Compound, Space group, Functional, Computed direct band gap [eV]
RbInS₂, "I4̄2d, No. 122", hybrid DFT (HSE06), 2.88